compound  space group  method  remark  enthalpy of formation [eV per atom]
Na2VS2F  C2/m  LDA  doubtful: it includes the strain energy of another functional's geometry  -1.7
Sc4PtNi2Ga  R-3m  PBEsol  -  -0.7
La2AsN  P4/mmm  r2SCAN  -  -1.3
SbVO4  I41/a  r2SCAN  -  -2.0
spinel MgCo2O4  -  HSE06  doubtful: it includes the strain energy of another functional's geometry  -1.9
Ca2CdH6  I4/mmm  r2SCAN  -  -0.3
SrZn6  P4/mmm  PET-OMat-S (machine-learned potential)  -  -0.1
C7H5Cl2NO2  P-1  r2SCAN  doubtful: it includes the strain energy of another functional's geometry  -0.2
Mo4AuGeC2  P-6m2  SevenNet-0 (machine-learned potential)  -  -0.1
Mo2VTe6  C2/m  TM  doubtful: it includes the strain energy of another functional's geometry  -0.3
Zr3Ta5Si8  Pm  HSE06  doubtful: it includes the strain energy of another functional's geometry  -0.7
La2MnAlO6  P4/mmm  r2SCAN  -  -3.3
PbGeP2  I-42d  r2SCAN  -  0.1
La2Sc2In2O  I4/mmm  SevenNet-l3i5 (machine-learned potential)  -  -1.2
HfNbGaC  P-6m2  r2SCAN  -  -0.8
Ta2VFe3  P63/mmc  MS-PBEl  doubtful: it includes the strain energy of another functional's geometry  -0.2